r2SCAN predicts that tetragonal HfW7 (P4/mmm) has a bulk modulus B_0 of 282 GPa.
r2SCAN+rVV10 gives monoclinic SrP2 (P21/c) a bulk modulus B_0 of 45 GPa.
r2SCAN predicts that orthorhombic Hg2ZnS3 (Cmc21) has a bulk modulus B_0 of 64 GPa.
r2SCAN predicts that monoclinic Y2IrZn (P21/m) has a bulk modulus B_0 of 86 GPa.
r2SCAN+rVV10 gives HgZn4Se5 (R3m) a bulk modulus B_0 of 64 GPa.
r2SCAN predicts that LaPt2B2C (I4/mmm) has a bulk modulus B_0 of 202 GPa.
r2SCAN gives triclinic Mn4Al11 a bulk modulus B_0 of 92 GPa.
r2SCAN gives tetragonal La5AlTe4 (I4/m) a bulk modulus B_0 of 53 GPa.
r2SCAN+rVV10 gives spinel magnesium indate a bulk modulus B_0 of 151 GPa.
r2SCAN gives rhombohedral Li2ZrWO6 (R3) a bulk modulus B_0 of 120 GPa.
r2SCAN predicts that tetragonal BaMnAsF (P4/nmm) has a bulk modulus B_0 of 53 GPa.
r2SCAN predicts that γ′-TaCo3 has a bulk modulus B_0 of 251 GPa.
r2SCAN predicts that ScSn2 (Cmcm) has a bulk modulus B_0 of 69 GPa.
r2SCAN+rVV10 predicts that monoclinic Ba2Rh2Sn (C2/c) has a bulk modulus B_0 of 61 GPa.
r2SCAN+U predicts that monoclinic CaV5O7 (P21) has a bulk modulus B_0 of 181 GPa.
r2SCAN predicts that rhombohedral AgAl4 (R-3m) has a bulk modulus B_0 of 98 GPa.
r2SCAN+rVV10 predicts that orthorhombic RbNbSe3 (Cmc21) has a bulk modulus B_0 of 22 GPa.
r2SCAN gives orthorhombic Ca2CeO4 (Pbam) a bulk modulus B_0 of 112 GPa.
r2SCAN+rVV10 predicts that orthorhombic CsAg2NbSe4 (Ama2) has a bulk modulus B_0 of 20 GPa.
r2SCAN predicts that orthorhombic BaSbTe3 (P212121) has a bulk modulus B_0 of 23 GPa.
r2SCAN predicts that orthorhombic Ti3Au (Cmcm) has a bulk modulus B_0 of 135 GPa.
r2SCAN+rVV10 predicts that monoclinic Mg2CdZn2Te5 (C2) has a bulk modulus B_0 of 44 GPa.
r2SCAN gives tetragonal HfTa2P (I-4) a bulk modulus B_0 of 200 GPa.
r2SCAN gives hexagonal Li2ZnSi (P63/mmc) a bulk modulus B_0 of 49 GPa.
r2SCAN+rVV10 gives monoclinic CeS2Br2 (C2/m) a bulk modulus B_0 of 15 GPa.
r2SCAN predicts that rhombohedral Ho2Co15Ni2 (R-3m) has a bulk modulus B_0 of 161 GPa.
r2SCAN gives Ga27As25N2 (P1) a bulk modulus B_0 of 76 GPa.
r2SCAN+rVV10 predicts that cubic Na2Sr6Ir (Fm-3m) has a bulk modulus B_0 of 13 GPa.
r2SCAN predicts that monoclinic TiNbSbO6 (Cc) has a bulk modulus B_0 of 111 GPa.
r2SCAN gives rhombohedral Ba3W2O9 (R-3c) a bulk modulus B_0 of 77 GPa.
r2SCAN gives orthorhombic TiWB2 (Amm2) a bulk modulus B_0 of 294 GPa.
r2SCAN predicts that tetragonal Ag6Zn7 (I4/mmm) has a bulk modulus B_0 of 108 GPa.